Simulation summary

tetragonal SrNbWO6 (P4/mmm) / r²SCAN / formation energy: -2.85 eV atom⁻¹
tetragonal BeSn2N2 (P-4m2) / r2SCAN+rVV10 / volume: 14.5 Å³/atom
MgVSiO4 (Pnma) / r²SCAN / highest magnetic moment on any atom: 2.19 μB / J_s: 0.00 T / lowest energy among non-FM spin configurations, referenced to FM: -148 meV per magnetic atom
La2WO5 (I4/m) / r²SCAN / volume: 15.3 Å³/atom
rhombohedral WMo3N6 (R3) / r²SCAN / formation energy: -0.35 eV atom⁻¹
Pt2NiIn (I4/mmm) / r²SCAN / mass per unit volume: 15.33 g/cm³ / ΔE vs. competing phases: 45 meV atom⁻¹ / cohesive energy per atom: 4.96 eV atom⁻¹ / density of states at the Fermi energy: 0.46 per eV per atom
orthorhombic Ca3SiSe5 (Pnma) / r²SCAN / formation energy: -1.63 eV atom⁻¹
cubic BAs (F-43m) / diffusion Monte Carlo on cohesion (with LDA's fixed nodes) / DMC atomization energy per atom: 4.64 eV atom⁻¹
CaBi2SiO6 (P21/m) / r²SCAN / net spin moment: 0.00 Bohr magnetons per atom
monoclinic Ca2TiReO6(11-2) slab (P2_1/c) / r²SCAN / surface energy per unit area: 1.45 J m-2
monoclinic Sc2Ta3Ir5 (P2_1/m) / r²SCAN / volume: 16.3 Å³/atom
orthorhombic Sn2(PO4)Cl (Ama2) / r2SCAN+rVV10 / net spin moment: 0.00 Bohr magnetons per atom
orthorhombic Al3SbAs2 (Imm2) / AFQMC on cohesion (against r2SCAN+rVV10) / cohesive energy correction ΔE_coh from AFQMC: -0.07 eV atom⁻¹
Cr2SiSe5 (P21/m) / r2SCAN+rVV10 / volume: 22.4 Å³/atom
orthorhombic Cs2NaAlBi2 (Ibam) / r²SCAN / mass per unit volume: 5.13 g/cm³ / ΔE vs. competing phases: -61 meV atom⁻¹ / cohesive energy per atom: 2.30 eV atom⁻¹
SrInGaO4 (P-1) / r²SCAN / calculated bandgap: 3.11 eV
orthorhombic Al2B5 (Cmcm) / r²SCAN / volume: 8.8 Å³/atom
Na3FeMo2O9 (R3m) / r2SCAN+U / formation energy: -2.02 eV atom⁻¹
orthorhombic Mn3Co(131) slab (Cmcm) / r²SCAN / surface energy per unit area: 2.20 J m-2
orthorhombic RhVS3 (Pnma) / r2SCAN+rVV10 / net spin moment: 0.00 Bohr magnetons per atom
ScAg2Sn (Pnma) / r²SCAN / net spin moment: 0.00 Bohr magnetons per atom
tetragonal MgFeGe (P4/nmm) / r²SCAN / mass per unit volume: 5.28 g/cm³ / ΔE vs. competing phases: 43 meV atom⁻¹ / cohesive energy per atom: 3.58 eV atom⁻¹ / density of states at the Fermi energy: 0.41 per eV per atom
orthorhombic Th4AuAs3 (Cmcm) / r2SCAN+rVV10 / formation energy: -1.34 eV atom⁻¹
triclinic Cu2PF (P1) / r2SCAN+rVV10 / calculated bandgap: 0.00 eV
orthorhombic Ba2Nb2O5 (Cmmm) / r²SCAN / formation energy: -2.79 eV atom⁻¹
tetragonal BeB2O4 (I-42d) / G₀W₀@r2SCAN, before the exciton / calculated G0W0 band gap without excitonic effects: 11.09 eV
YMgIr (Pnma) / r²SCAN / volume: 20.4 Å³/atom
rhombohedral Mg2CoSe3 (R-3m) / r2SCAN+rVV10 / mass per unit volume: 4.94 g/cm³ / ΔE vs. competing phases: 85 meV atom⁻¹ / cohesive energy per atom: 3.79 eV atom⁻¹
HoRh2 (Fd-3m) / r²SCAN / rigidity modulus: 68 GPa / Young modulus: 180 GPa
Fe2GaO4 (P41) / r2SCAN+U / formation energy: -1.81 eV atom⁻¹
hexagonal WB6 (P6_3/m) / r²SCAN / net spin moment: 0.00 Bohr magnetons per atom
monoclinic Mn3CoNi2 (C2/m) / r²SCAN / highest magnetic moment on any atom: 3.58 μB / J_s: 0.94 T / magnitude of the spin polarisation P at the Fermi energy: 44 % / lowest energy among non-FM spin configurations, referenced to FM: -71 meV per magnetic atom